- gallium nitride (P63/mmc): PET-MAD-S 1.6 (machine-learned potential) relative energy vs. the wurtzite polymorph 618.0 meV atom⁻¹
- AlN (Fm-3m): DFT (LDA) relative energy vs. the wurtzite polymorph 108.7 meV atom⁻¹